Cu2O in Pn-3m, #224, migration of the Pd interstitial, path: the lowest for long-range travel, charge 0; DD-r²SCAN (remark: not checked against measurements); barrier height for migration: 0.29 eV
the reaction RhCl(PF3)2* → Rh(PF3)2* + Cl* on Rh(211) precovered with 7.9 O per nm², 1.78 nm² cell; r²SCAN+rVV10//rev-vdW-DF2 (remark: the same calculation in rev-vdW-DF2 missed its lab check on clean surfaces' barriers; the surface itself rearranges; the layer rearranges into a higher form than its reference, and a lower one may exist; it may split as it lands; the barrier may be far too high, as the path may not begin at the reactant's lowest pose; the saddle has no imaginary mode on a rigid slab; the slab's lower magnetic state isn't used); activation energy from the adsorbed reactant: 0.56 eV